First-principles data

compound  space group  case  theory  remark  result
Hg3S4Sn  Cmmm  -  PBE  -  density of states within about 0.4 eV of the Fermi level 0.234 states/eV per atom; highest zone-centre vibration of the computed cell 220.7 cm⁻¹
F6NbZr  Fm-3m  neutral niobium vacancy, cell size N_atoms = 32  PBE  doubtful  density of states within about 0.4 eV of the Fermi level 0.665 states/eV per atom